Calculated properties

Formula & Symmetry & System & Method & Remark & Result & measured \\
\hline
rocksalt ZrN & #225 & +2.4% biaxial strain in the (001) plane & DFT (r2SCAN) & - & ρ 6.970 g cm⁻³; mean distance to the closest neighbouring atom 2.272 Å; minimum distance from N to its nearest neighbors 2.272 Å; first-shell N bond distance (max.) 2.349 Å; lattice strain Δd/d$_0$ of the (001) planes -0.949 % & unstrained ZrN (cubic, Fm-3m): density = 7.09 g/cm³ (298 K) \\
anatase HfO$_2$ & - & - & DFT (PBEsol) & - & ρ 8.468 g cm⁻³; mean distance to the closest neighbouring atom 2.047 Å; unit-cell parameter c 10.49 Å; mean distance between the hafnium site and the 6 closest atoms 2.071 Å & HfO2 (tetragonal, P42/nmc): density = 10 g/cm³ \\
HfSSe & #160 & - & PBE+D3(BJ) & - & ρ 7.050 g cm⁻³; mean distance to the closest neighbouring atom 2.600 Å; lattice parameter a 3.568 Å; unit-cell parameter c 18.55 Å; mean distance between the hafnium site and the 6 closest atoms 2.624 Å & - \\
GePS3 & Pc & - & r2SCAN+rVV10 & - & ρ 2.909 g cm⁻³; mean distance to the closest neighbouring atom 2.109 Å; lattice parameter a 6.398 Å; b-axis length 7.442 Å; unit-cell parameter c 11.46 Å; lattice angle β of the conventional cell 123.3 deg & - \\
RbSnI3 & Pm-3m & - & DFT (PBEsol) & - & ρ 4.180 g cm⁻³; mean distance to the closest neighbouring atom 3.328 Å; lattice parameter a 6.148 Å; mean distance between the tin site and the 6 closest atoms 3.074 Å & - \\
SrCaZr$_2$O$_6$ & #44 & - & DFT (LDA) & - & ρ 5.179 g cm⁻³; mean distance to the closest neighbouring atom 2.130 Å; lattice parameter a 5.724 Å; b-axis length 7.987 Å; unit-cell parameter c 5.697 Å; mean distance between the zirconium site and the 6 closest atoms 2.078 Å & - \\
Fe3Co10Pt & P3m1 & - & DFT (PBEsol) & - & ρ 10.24 g cm⁻³; mean distance to the closest neighbouring atom 2.447 Å; lattice parameter a 2.509 Å; unit-cell parameter c 28.34 Å; mean distance between the platinum site and the 12 closest atoms 2.586 Å & - \\
La$_2$NiAlO$_6$ & #123 & - & DFT (PBEsol) & - & ρ 7.082 g cm⁻³; mean distance to the closest neighbouring atom 2.035 Å; lattice parameter a 3.789 Å; unit-cell parameter c 7.503 Å; mean distance between the nickel site and the 6 closest atoms 1.886 Å & - \\
ordered Ga$_{0.25}$In$_{0.75}$N & #6 & - & DFT (PBEsol) & - & ρ 6.781 g cm⁻³; mean distance to the closest neighbouring atom 2.049 Å; lattice parameter a 5.588 Å; b-axis length 3.440 Å; unit-cell parameter c 5.991 Å; lattice angle β of the conventional cell 90.10 deg & - \\
MgZnO2 & P3m1 & - & DFT (LDA) & - & ρ 4.453 g cm⁻³; mean distance to the closest neighbouring atom 1.943 Å; lattice parameter a 3.220 Å; unit-cell parameter c 5.052 Å; minimum Zn–neighbor distance d$_{min}$ 1.945 Å & - \\
Pt2SSe3 & Pm & Pm order with 42% unlike pairs & r2SCAN+D3(BJ) & - & ρ 8.904 g cm⁻³; mean distance to the closest neighbouring atom 2.455 Å & - \\
CaH$_{12}$O$_6$Cl$_2$ & #150 & - & DFT (PBEsol) & - & ρ 1.795 g cm⁻³; mean distance to the closest neighbouring atom 1.174 Å; lattice parameter a 7.751 Å; unit-cell parameter c 3.895 Å; mean distance between the chlorine site and the 6 closest atoms 2.172 Å & density = 1.71 g/cm³ (given as specific gravity), a = 7.876, c = 3.955 Å (antarcticite) \\
TiV & Pm-3m & - & DFT (PBE) & doubtful & ρ 5.393 g cm⁻³; mean distance to the closest neighbouring atom 2.704 Å; lattice parameter a 3.122 Å; minimum V–neighbor distance d$_{min}$ 2.704 Å & - \\
β-tin Ge & #141 & - & DFT (PBE) & - & ρ 6.258 g cm⁻³; mean distance to the closest neighbouring atom 2.681 Å; lattice parameter a 5.163 Å; unit-cell parameter c 2.892 Å; minimum Ge–neighbor distance d$_{min}$ 2.681 Å & Ge (α, Fd-3m): density = 5.32 g/cm³ \\
HfTi7N8 & P2/m & - & DFT (PBEsol) & - & ρ 6.773 g cm⁻³; mean distance to the closest neighbouring atom 2.103 Å; lattice parameter a 5.205 Å; b-axis length 3.004 Å; unit-cell parameter c 9.959 Å; lattice angle β of the conventional cell 99.94 deg & - \\
La2RuAlO6 & P4/mmm & - & DFT (PBEsol) & - & ρ 7.278 g cm⁻³; mean distance to the closest neighbouring atom 2.059 Å; lattice parameter a 3.856 Å; unit-cell parameter c 7.700 Å; mean distance between the ruthenium site and the 6 closest atoms 1.954 Å & - \\